Computed values

A (110)-oriented film of LaSc2Al3 (approximately 12 Å thick, indexed in the unit cell of the ordered structure) was studied in HSE06, where its computed bandgap energy equals 0.00 eV. the Sc5Pd4Al(101) surface in P4/mmm (d_slab = 9.7 Å) was studied in r2SCAN, where its computed bandgap energy equals 0.00 eV. The (010) surface of Hf3TiIn in Cmcm (11.3 Å film) was studied in HSE06, where its computed bandgap energy equals 0.00 eV. Within B3PW91, KInTe2 in I4/mcm is found to have a computed bandgap energy of 2.18 eV.